Si (Fd-3m) with Mn on 1.56% of the Si sites (7.7×10²⁰ cm⁻³), periodic array of neutral dopants, at the undoped r2SCAN lattice, site symmetry -43m, no spin-orbit coupling / TASK on r²SCAN geometries (remark: not checked against measurements; its carriers are neither clearly free nor bound; the valence band edge is ill-defined) / calculated mean energy of the lowest majority-channel dopant-induced gap band relative to the valence-band maximum 0.08 eV / calculated lowest majority-spin in-gap impurity band, lower edge relative to the valence band maximum -0.17 eV / calculated lowest spin-majority gap impurity band, upper edge above the VBM 0.69 eV / occupancy f of the lowest majority-spin impurity band (IB) in the gap 89 % / Mn-projected weight of the lowest spin-majority gap impurity band 29 % / Mn-neighbor share of the lowest majority-spin in-gap impurity band 29 %